formula & symmetry & system & functional & remark & result \\
\hline
cesium tetraiodomercurate & P2$_{1}$, No. 4 & - & DFT-PBEsol & - & lattice constant a 7.816 Å; lattice constant b 8.347 Å; lattice constant c 10.87 Å; density 4.861 g/cm³; mean distance to the nearest neighbour 3.086 Å; β of the conventional cell 110.2 ° \\
Cs$_{2}$RbCl$_{3}$ & I4/mmm, No. 139 & - & DFT-PBE & without LO-TO splitting & highest zone-center phonon frequency 125 cm⁻¹ \\
Zr$_{2}$HfN$_{3}$ & P$\bar{3}$m1, No. 164 & - & DFT-PBEsol & - & volume 11.7 Å³ per atom \\
Ta$_{7}$NbC$_{8}$ & C2/m, No. 12 & (001) plane strained biaxially by +1% & PET-OMat-S (machine-learned potential) & - & energy relative to the unstrained cell 3.667 meV/atom; mean in-plane stress, positive in tension 5.197 GPa \\
Cu2PbO2 & C2/c & - & DFT-PBE & - & mean electron effective mass 0.43 electron masses \\
GeBiGaSe$_{4}$ & I$\bar{4}$m2, No. 119 & - & optB88-vdW & - & density of states within about 0.2 eV of the Fermi level 0.202 states/eV per atom \\
Na$_{2}$GaAlO$_{4}$ & C2/m, No. 12 & - & SevenNet-l3i5 (machine-learned potential) & - & volume 10.2 Å³ per atom \\
lanthanum yttrium oxide & P3m1, No. 156 & (10$\bar{1}$0) plane strained biaxially by +2.25% & DFT-PBE & - & lattice constant c 6.184 Å; density 5.913 g/cm³; mean distance to the nearest neighbour 2.320 Å; shortest distance from La to its first shell of neighbours 2.348 Å; longest distance from La to its first shell of neighbours 2.667 Å; strain normal to the (10-10) plane -2.624 % \\
Ta5Fe4P4 & I4/m & - & DFT-PBE & - & largest spin moment on one atom 0.610 μB \\
BaAl$_{2}$ZrO$_{6}$ & R32, No. 155 & - & SevenNet-0+D3(BJ) (machine-learned potential) & - & lowest optical phonon at the zone centre (negative if imaginary) -230.0 cm⁻¹ \\
In$_{3}$BP$_{4}$ & P$\bar{4}$3m, No. 215 & - & DFT-PBEsol & doubtful & static dielectric constant 16.2 \\
PbZnSe2 & P3m1 & at 4 GPa & DFT-PBE & - & calculated band gap 0.38 eV \\